DFT results

MACE-MPA-0 (machine-learned potential) run on Zn2SSe (I-42d) finished: ΔHf = -0.8 eV per atom